- Ge on Hf's site near the interface of amorphous HfO2 on amorphous SiO2, 0.1 Å into the amorphous HfO2 from interface 2, at a site bonded to 7 O: HISS (remark: one site in one model; includes a wider rearrangement of the stack; involves a charge at which the stack's own anions bond to each other; the same calculation in HSE06 missed its lab check) thermodynamic transition level ε(+2/0) relative to the valence band maximum of amorphous HfO2 1.41 eV
- missing O atom with H added, near the boundary of amorphous HfO2 on amorphous Al2O3, z = 0.9 Å into amorphous Al2O3, with z = 0 at interface 1: TASK (remark: one site in one model; the passivant doesn't stay bonded at the defect; a nearby site is lower; a lower state of another sort isn't counted; includes a wider rearrangement of the stack; its depth differs with its charge; the same calculation in HSE06 missed its lab check) thermodynamic transition level ε(+3/+1) relative to the valence band maximum of amorphous HfO2 1.63 eV